Q: What does scalar-relativistic r²SCAN give for the isolated neutral F–Sc diatomic system (spin-polarized (unrestricted), lowest state found)?
A: The number of spin-up minus spin-down electrons with the atoms 1 Å apart is 2, the number of spin-up minus spin-down electrons with the atoms 1.1 Å apart is 0.00, the number of spin-up minus spin-down electrons with the atoms 1.2 Å apart is 0.00, the number of spin-up minus spin-down electrons with the atoms 1.3 Å apart is 0.00, the number of spin-up minus spin-down electrons with the atoms 1.4 Å apart is 0.00 and the number of spin-up minus spin-down electrons with the atoms 1.5 Å apart is 0.00.

Q: What does r²SCAN ΔSCF on r²SCAN+rVV10 geometries give for a C atom (in C4H12NSi; bonded to 3 H and C; one of 2 alike) of reacted SiH2(NEt2)2 (split into C4H12NSi (on O) and C4H10N (on Si)) on SiO2 (amorphous, dried, strained and exposed Si, free OH: 1.4/nm²) (adsorption density 0.69 nm⁻²) (remark: not checked against measurements; one small patch, and a learned potential made the glass; the surface is metastable, as it has a lower form; other products may be lower)?
A: The core-level C 1s binding-energy shift (relative to C bonded to 3 H and C in gaseous SiH2(NEt2)2) is 0.26 eV, the initial-state part of the C 1s shift (relative to C bonded to 3 H and C in gaseous SiH2(NEt2)2) is 0.81 eV and the final-state (screening) part of the C 1s shift (relative to C bonded to 3 H and C in gaseous SiH2(NEt2)2) is -0.55 eV.

Task: estimate the one-shot HSE06 on r²SCAN+rVV10 orbitals and geometries result for a free-standing (010) film of 8 cation layers cut from non-polar orthorhombic (Pbcn) HfO2 (indexed on a 4.9 × 5.7 × 5.2 Å cell, bare) (remark: not checked against measurements).
Answer: specific surface energy (mean of both faces) 1.41 J m⁻², ΔE_tot w.r.t. the bulk P21/c phase 346.7 meV per cation and bulk energy of the parent phase with respect to monoclinic P21/c bulk 65.4 meV per cation

Task: estimate the HSE06 on r²SCAN geometries result for an O atom (bonded to 1 In and 2 Ga; 3.33 Å from the defect) at an O vacancy holding one H (charge +1; as H on metal; the missing O was bonded to 1 In and 3 Zn; nearest metals Zn at 1.9 Å, Zn at 2.3 Å, In at 2.6 Å, Zn at 2.9 Å and Ga at 3.2 Å) in amorphous InGaZnO4 (cooled at 270 K/ps) (remark: such values missed their lab check; a learned potential made the glass; includes a lasting rearrangement of the glass).
Answer: electric quadrupole coupling constant C_Q of the O-17 nucleus 5.13 MHz

Task: estimate the PBE0-D3(BJ)/SMD//B3LYP-D4 with no outer waters result for the aqueous equilibrium [Au(H2O)2]⁺ + C2H2N3⁻ ⇌ [Au(C2H3N3)(OH)] + H2O (ligand, in any protonation state: 1,2,4-triazole) (remark: the same calculation in ωB97M-V/SMD missed its lab check; the method's mean absolute error on like measurements is 8.8 log units).
Answer: base-10 logarithm of the binding constant K at 25 °C 23.0

Q: What does ωB97M-V//ωB97X-D3(BJ) give for gaseous W(Si(OSiH3)3)Cl4?
A: The ground-state spin multiplicity (2S+1) is 2.

Q: What does ωB97M(2)//PBE0-D3(BJ) give for the gas-phase reaction Zn(C2H5)Cl → ZnCl + C2H5 (remark: not checked against measurements)?
A: The enthalpy of reaction at 298 K is 294.6 kJ/mol.

Q: What does HSE06 on r²SCAN+rVV10 geometries give for the tetragonal polymorph of ZrO2 (P42/nmc) with 3.12% of its cation sites taken by Ga and 3.12% by Nb (zero external stress, random alloy modelled by one Zr30GaNbO64 SQS) (remark: not checked against measurements)?
A: The highest occupied level relative to that of the polar Pca2_1 phase, aligned at the anions is -0.15 eV and the CBM relative to the polar Pca21 phase's CBM, anion-aligned is 0.08 eV.